Computed values

Task: estimate the transition-state theory on optB88-vdW//r2SCAN+rVV10 result for the reaction Ru(chd)(CO)2* + H2 → RuH(CO)2(chd·H)* on amorphous SiO2 with 4.1 OH per nm², carrying the product of Ru(chd)(CO)3 → Ru(chd)(CO)2* + CO (1.45 nm² cell, gas at 10 Pa) (remark: not checked against measurements; one patch of a glass that a learned potential made; the precursor's own reaction is doubtful; the product can fall back, so it assumes a further step that takes 1 s; the slab has a lower form; with estimated vibrations).
Answer: log10 of the net turnover frequency in s⁻¹ at 150 °C, neglecting competing reactions -14.3, log10 of the net turnover frequency in s⁻¹ at 250 °C, neglecting competing reactions -11.6, log10 of the net turnover frequency in s⁻¹ at 350 °C, neglecting competing reactions -11.5 and log10 of the net turnover frequency in s⁻¹ at 450 °C, neglecting competing reactions -11.6